Calculated properties

Nb4TaC3N2 (space group Amm2) by PET-MAD-S 1.6 (machine-learned potential) → atomic volume 11.3 Å³/atom
V2Fe2BiSb (space group P-4m2) by GGA-PBEsol → bulk modulus K 167 GPa
Ga6Te3SeS2, sheet by rev-vdW-DF2 (remark: doubtful) → ionisation energy 5.50 eV
MgZnO2 (space group Cm), In_Zn center, biaxial ε_∥ = -1.5% in (10-10) ({211} in cubic indices), 1/9 substitution by GGA-PBE (remark: doubtful: it includes the strain energy of another functional's geometry) → substitutional energy 1.29 eV
In6AlGaTe8 (space group Amm2) by GGA-PBE → formation energy -0.31 eV per atom
W2MoS3Se3 (space group Cm) by PBE+D3(BJ) → unit-cell edge length a 16.72 angstrom, lattice constant b 3.219 angstrom, lattice constant c 6.508 angstrom, crystallographic density D_x 7.872 g/cc, mean NN distance 2.447 angstrom, β (conventional cell) 106.4 °
NiSi2 (space group Fm-3m), (110) facet, thickness t = 5.8 Å by GGA-PBE → work function φ 4.97 eV [experiment: NiSi2 (Fm-3m): work function = 5.03 eV]
GaAlSb2 (space group R3m), (11-20) facet, thickness t = 6.5 Å by PBE+D3(BJ) (remark: doubtful: it includes the strain energy of another functional's geometry) → surface energy 0.76 J m-2